DFT results

Al<sub>7</sub>BN<sub>8</sub> (space group Cm), substitutional Ba impurity at the B site (BaB), ordered phase of the alloy by hybrid DFT (HSE06) (remark: this charge state isn't settled) -> distance from the Ba atom to its nearest neighbour, N (charge -1) 2.46 Å, displacement of the Ba atom from the lattice site (charge -1) 0.06 Å